CNH2* dissociation to CNH* + H* over the hexagonal MoSi2(10-11) surface with Si termination | rev-vdW-DF2 (remark: this method missed its lab check; the barrier may be too low, as DFT didn't follow the whole path) | activation barrier from the adsorbed reactant: 1.12 eV
surface reaction cyclo[CCH(O)CH2CH2CCHCH2CH](ads) → cyclo[CCH(O)CH2CH2CCHCHCH](ads) + H(ads) on Rh(211) | optB88-vdW//rev-vdW-DF2 (remark: the same calculation in rev-vdW-DF2 missed its lab check) | activation barrier from the adsorbed reactant: 0.55 eV